First-principles data

PET-MAD, by classical dynamics run on ScTiB4 (P6/mmm), temperature: 1600 finished: average linear CTE (300–1600 K, MD with a universal MLIP) = 10.3 ppm/°C
PET-MAD, by classical dynamics run on LaTaSi3 (P63/mmc), temperature: 1600 finished: average linear CTE (300–1600 K, MD with a universal MLIP) = 10.5 ppm/°C